Computed values

HSE06+D3 predicts that rhombohedral NaBiTeSe (R3m, rhombohedral) has a theoretical VBM–CBM gap of 1.80 eV. r²SCAN predicts that BeB2 (Cmcm) has a theoretical VBM–CBM gap of 0.00 eV.